Computed values

Compound, Symmetry, Theory, Remark, Formation energy [eV per atom]
Al5Ga2N7, Imm2, DFT-HSE06, doubtful: it includes the strain energy of another functional's geometry, -1.22
ZrPtSi, P63mc, DFT-PBEsol, -, -1.11
La3PuBr12, P-6, DFT-r2SCAN, doubtful: it includes the strain energy of another functional's geometry, -2.34
ordered YHf1.5Ti0.5Rh3, I4mm, DFT-PBEsol, -, -0.83
P3PtTe4Y8, R-3m, DFT-r2SCAN, -, -1.70
ordered ScTe0.375Se0.625, Imm2, PET-MAD-S 1.6 (machine-learned potential), -, -1.61
Ag5Ba3, Cmcm, DFT-HSE06, doubtful: it includes the strain energy of another functional's geometry, -0.24
Ag2Au3In5Ni2, Imm2, DFT-PBEsol, -, -0.07